DFT results

| formula | symmetry | system | theory | result |
|---|---|---|---|---|
| potassium lithium arsenide (KLi2As) | Pmmn | n-type carriers | HSE06 with spin–orbit coupling | thermoelectric power (TEP) at 600 K with doping of 1e+18 per cubic centimetre -415 μV K⁻¹; thermoelectric power (TEP) at 600 K with doping of 1e+19 per cubic centimetre -224 μV K⁻¹; thermoelectric power (TEP) at 600 K with doping of 1e+20 per cubic centimetre -80 μV K⁻¹ |
| bismuth vanadium telluride (Bi4VTe7) | P-3m1 | - | r2SCAN+rVV10 | mean onsite force constant of the bismuth atoms 75 N/m; mean onsite force constant of the vanadium atoms 81 N/m; mean onsite force constant of the tellurium atoms 72 N/m |